{"formula": "CeFe2Si2", "sg": "I4/mmm", "case": "no spin", "xc": "r²SCAN", "formation energy per atom [eV atom⁻¹]": -0.5}
{"formula": "Ni₃RbSn₅", "sg": "No. 191", "xc": "GGA-PBE", "formation energy per atom [eV atom⁻¹]": -0.2}
{"formula": "CrSi₄V", "sg": "No. 181", "xc": "r²SCAN", "formation energy per atom [eV atom⁻¹]": -0.3}
{"formula": "BaAuAs", "sg": "Cmcm", "xc": "r2SCAN+rVV10", "formation energy per atom [eV atom⁻¹]": -1.0}